Simulation summary

According to DFT (PBEsol), ordered Sn0.25Ge0.75O2 [Immm, orthorhombic] (under uniaxial strain of +0.8% in the [010] direction) has a longest distance from O to its first shell of neighbours of 2.032 Å and a mean transverse strain of -0.102 %. At the DFT (PBE) level, GeFe2O4 [Fd-3m, cubic] (under uniaxial strain of -0.8% in the [111] direction) shows a net moment of 1.1 μB/atom.